{"compound": "clean wz-ZnO(10-10) surface", "system": "surface Zn atom (bonded to 2 O, and to 2 Cl of the adsorbate; 1.3 Å above the adsorbate-free surface's top heavy atom) beside the adsorbed product of the step TiCl3* → TiCl2* + Cl* (earlier: TiCl4 dissociates at its bond to Cl), coverage 0.75 per nm²", "method": "HSE06 ΔSCF on r²SCAN+rVV10 geometries", "remark": "its lab check passed, but had no case like this; the product may have lower forms", "core-level Zn 2p3/2 binding-energy shift (relative to the substrate's own line) [eV]": 1.78}